crystal & case & theory & remark & result \\
\hline
an N dangling bond (backed by three Ga) near the interface of SiO2 on the polar faces of GaN & 0.9 Å into the GaN from interface 2, the N face, (000-1), of GaN against SiO2, total charge 0, reaction: N-H → bare N + H on a nearby anion & RPBE & one path at one site in one model; not checked against measurements & forward barrier 1.02 eV \\
O vacancy near the interface of SiO2 on Si-strained Si0.75Ge0.25(001) & 5.7 Å into the amorphous SiO2 from interface 1, total charge +1, reaction: Si-H-Si → Si-Si + H on a nearby anion & HISS & one path at one site in one model; not checked against measurements & forward barrier 2.76 eV \\
ordinary Si-Si bond near the interface between SiO2 and Si(001) (model 3) & 1.6 Å into the Si from interface 1, total charge 0, reaction: Si-Si + HCl → Si-Cl + H-Si & DFT-HSE06 & one path at one site in one model; more than one step, with one saddle converged; not checked against measurements & forward barrier 1.50 eV; reverse barrier 1.00 eV \\